Q: What does r²SCAN give for substitutional P (for Al) at the NiAl/wurtzite-AlN (110)/(0001̄) coincidence interface, AlN N-terminated (solute occupying an Al site 2.8 Å from the interface plane, one per 0.93 nm², surface cells matched 8:11, rotated by 12.4°, AlN strained 3.7% and -2.7%) (remark: not checked against measurements; an idealized interface, with no sites tried inside the AlN)?
A: The segregation energy from a substitutional site in bulk NiAl (negative if bound) is -0.77 eV.

Task: estimate the RPBE result for Ti substituting for Al at the Σ5 (210)[001] symmetric tilt grain boundary in CsCl-type NiAl (one solute atom per 0.73 nm²) (remark: not checked against measurements).
Answer: segregation energy from a substitutional site in bulk NiAl (negative if bound) (most stable site) -0.56 eV